{"compound": "monoclinic TaNbO5", "space_group": "No. 6", "system": "neutral Nb monovacancy, supercell size: 28 atoms, reference: pure elements", "method": "LDA", "formation energy [eV]": 16.24}